Simulation summary

AlCu5 in P2/m was studied in DFT-r2SCAN, where its electronic DOS in a window of about ±0.2 eV centered on the Fermi energy equals 0.272 states/eV per atom.
Within DFT-PBEsol, LaP in Fm-3m (on the lattice of AmP) is found to have an electronic DOS in a window of about ±0.2 eV centered on the Fermi energy of 0.163 states/eV per atom and an average vF of 3.827 10⁵ m/s.
Pd2AgCu2In in P-6m2 (at 4 GPa) was studied in WC, where its electronic DOS in a window of about ±0.2 eV centered on the Fermi energy equals 0.356 states/eV per atom.
Within DFT-r2SCAN, Ru3Ga2B2 in Cmmm (on the lattice of Ru3Al2B2) is found to have an electronic DOS in a window of about ±0.2 eV centered on the Fermi energy of 0.416 states/eV per atom, a G_Hill of 77.76 GPa, a VRH-averaged elastic modulus E of 212.6 GPa, a VRH Poisson's ratio of 0.367, a longitudinal sound speed in the polycrystalline material of 6.111 km/s and a transverse sound velocity vt of the polycrystalline aggregate of 2.802 km/s.